{"compound": "NO on Me-amd-precovered Rh(111) (2.5 Me-amd/nm²)", "system": "1.57 nm² cell, Me-amd: N,N'-dimethylacetamidinate", "method": "rev-vdW-DF2", "nearest surface Rh distance from adsorbate N [Å]": 2.02, "N-O bond length of the adsorbed species [Å]": 1.23}
{"compound": "4H-SiC", "space_group": "P63mc", "system": "vacancy of C next to interstitial H, on the quasi-cubic site of C, net spin 1 μB at charge +2 and 0 μB at charge +1, in a metastable form at charge +2", "method": "HISS", "remark": "one charge is never the lowest (negative U); such values missed their lab check", "vertical PL energy, conduction band electron captured by the defect at q = +2 [eV]": 1.83, "vertical electron photoionization energy of the defect in charge state +1 [eV]": 3.63, "vertical emission energy for radiative hole capture at charge state +1 [eV]": 0.06, "Franck-Condon photoionization energy for hole release from charge +2 [eV]": 1.85}